Computed values

MoCo3Ni4 (I4/mmm) was studied in HISS, where its net magnetic moment μ equals 1.03 μB per atom.